First-principles data

DFT (PBEsol) predicts that Si2GeO6 (space group C2, #5) has a ΔE_mix vs. P3221 SiO2 and P3221 GeO2 of 11.19 meV per atom.